Sc3SnN [Pm-3m], (100) surface; r2SCAN; surface energy: 1.19 J/m2